Calculated properties

Formula & System & Method & Remark & Result \\
\hline
Cu(110) (clean surface) & ordered monolayer of the amine C6H7N (R-NH2 → RNH2*, R = phenyl), 3.19 molecules per square nanometre, with 2 in the computational cell & rev-vdW-DF2 & this kind of calculation missed its lab check; such changes were mostly too negative; a thicker slab binds a little more weakly & work function shift relative to the uncoated surface -1.53 eV \\
clean NiAl(110) & ordered monolayer of the phosphonic acid C12H27O3P (R-PO(OH)2 → RPO3H* + ½ H2, R = dodecyl), 3.46 molecules per square nanometre, with 2 in the computational cell & BEEF-vdW on rev-vdW-DF2 geometries & this kind of calculation missed its lab check; such changes were mostly too negative & work function shift relative to the uncoated surface -1.63 eV \\
bare MgO(100) & ordered monolayer of the carboxylic acid C5H10O2 (R-COOH → RCOO* + H*, R = butyl, H* on a surface anion), 4.55 molecules per nm², 2 per cell & optB88-vdW on rev-vdW-DF2 geometries & this kind of calculation missed its lab check; such changes were mostly too negative & coating-induced work function change Δφ from the vacuum level shift under flat-band conditions 0.80 eV \\
Al$_2$O$_3$(1-102) (α phase, clean surface) & ordered monolayer of the amine C8H19N (R-NH2 → RNH2*, R = octyl), 2.74 molecules per square nanometre, with 2 in the computational cell & BEEF-vdW on rev-vdW-DF2 geometries & this kind of calculation missed its lab check; such changes were mostly too negative & coating-induced work function change Δφ from the vacuum level shift under flat-band conditions -1.69 eV \\
bare rutile SnO$_2$(110) & ordered monolayer of the carboxylic acid C12H24O2 (R-COOH → RCOO* + H*, R = undecyl, H* on a surface anion), 2.33 molecules per square nanometre, with 1 in the computational cell & rev-vdW-DF2 & this kind of calculation missed its lab check; sensitive to the slab's thickness; such changes were mostly too negative & coating-induced work function change Δφ from the vacuum level shift under flat-band conditions -1.98 eV \\
Ag(111) (clean surface) & ordered monolayer of the carboxylic acid C12H25NO2 (R-COOH → RCOO* + ½ H2, R = 11-aminoundecyl), 4.63 molecules per square nanometre, with 1 in the computational cell & r²SCAN+rVV10 on rev-vdW-DF2 geometries & this kind of calculation missed its lab check; such changes were mostly too negative & work function shift relative to the uncoated surface -0.39 eV \\